## defect chalcopyrite ZnGa2Te4
DFT-r2SCAN results
maximum electromechanical coupling coefficient k_t²: 0.0 %
maximum longitudinal piezoelectric coefficient d33: 0.9 pC/N
maximum longitudinal piezoelectric constant e33: 0.04 C/m2
maximum effective transverse piezoelectric coefficient e31,f: 0.04 C/m2
maximum longitudinal piezoelectric voltage coefficient: 8.7 mV m/N
maximum piezoelectric energy-harvesting FOM (e31,f)²/(ε_0ε_r): 0.0 GPa

## Cd3Se2S (space group Cmc21)
DFT-r2SCAN results
maximum electromechanical coupling coefficient k_t²: 1.4 %
maximum longitudinal piezoelectric coefficient d33: 7.5 pC/N
maximum longitudinal piezoelectric constant e33: 0.33 C/m2
maximum effective transverse piezoelectric coefficient e31,f: 0.34 C/m2
maximum longitudinal piezoelectric voltage coefficient: 81.6 mV m/N
maximum piezoelectric energy-harvesting FOM (e31,f)²/(ε_0ε_r): 1.3 GPa